Simulation summary

Q: What does PBEsol on HSE06 geometries give for Mo on Al's site in alpha-Al2O3 (R-3c) (charge +2, spin 1/2, about C1 symmetry, nucleus: O with 3 Al at 1.89 to 2.05 Å and 1 Mo at 1.93 Å, 1.93 Å from the atom with the most spin)?
A: The ¹⁷O Fermi contact term is 0.44 MHz, the anisotropic part b of the ¹⁷O hyperfine interaction (A∥ = a_iso + 2b) is -11.8 MHz, the ¹⁷O CQ is 2.80 MHz and the N↑ − N↓ in the atom's Voronoi cell is 0.079 electrons.

Task: estimate the PBEsol on HSE06 geometries result for Ti_Hf–Zr_Hf in baddeleyite-type HfO2 (charge -2, spin 1, about C1 symmetry, nucleus: O with 3 Hf at 2.10 to 2.19 Å and 1 Ti at 2.25 Å, 2.25 Å from the atom with the most spin).
Answer: ¹⁷O Fermi contact term 2.48 MHz, anisotropic part b of the ¹⁷O hyperfine interaction (A∥ = a_iso + 2b) -1.19 MHz and N↑ − N↓ in the atom's Voronoi cell 0.042 electrons

Task: estimate the DD-PBE0 on HSE06 geometries result for Ca_Zr–Ta_Zr in baddeleyite (ZrO2) (charge -2, spin 1/2, about C1 symmetry, nucleus: O with 1 Zr at 1.98 Å, 1 Ta at 2.00 Å and 1 Ca at 2.35 Å, 2.0 Å from the atom with the most spin).
Answer: ¹⁷O Fermi contact term 6.00 MHz, anisotropic part b of the ¹⁷O hyperfine interaction (A∥ = a_iso + 2b) -2.12 MHz and N↑ − N↓ in the atom's Voronoi cell 0.033 electrons